Compound & System & Method & Remark & Distance between Ce and its nearest neighbor O in the +2 charge state [angstrom] & off-center displacement of Ce (charge state +2) [angstrom] & Distance between Ce and its nearest neighbor O in the +1 charge state [angstrom] & off-center displacement of Ce (charge state +1) [angstrom] \\
\hline
tetragonal BaTiO3 & point defect Ce(Ba) & HSE06 hybrid DFT & the perfect host is probably unstable at 0 K & 2.18 & 0.59 & 2.48 & 0.25 \\